Calculated properties

Q: What does r²SCAN give for HfAu4Zn (C2/m)?
A: The elastic Debye temperature is 205.2 K.

Q: What does rev-vdW-DF2 give for Br<sub>2</sub>HgPb<sub>2</sub>S<sub>2</sub> (C2/m, #12)?
A: The elastic Debye temperature is 131.3 K.

Q: What does PBEsol give for ordered Nb<sub>2.5</sub>Ta<sub>0.5</sub>W<sub>2</sub> (P4/mmm, #123) (remark: doubtful)?
A: The elastic Debye temperature is 298.7 K.

Task: estimate the WC result for ZnAlPSe (R3m).
Answer: elastic Debye temperature 369.4 K

Q: What does PBEsol give for Cd<sub>3</sub>Ti<sub>5</sub> (Cmmm, #65)?
A: The elastic Debye temperature is 333.2 K.

Q: What does MACE-MPA-0 (machine-learned potential) give for Ir<sub>2</sub>MgO<sub>6</sub> (Cmmm, #65)?
A: The elastic Debye temperature is 416.0 K.

Task: estimate the PBEsol result for Cl<sub>7</sub>KMn<sub>2</sub> (Cmmm, #65) (remark: not the ground state).
Answer: elastic Debye temperature 133.6 K

Task: estimate the r²SCAN result for CrVO4-type GaO<sub>4</sub>P (Cmcm, #63).
Answer: elastic Debye temperature 658.9 K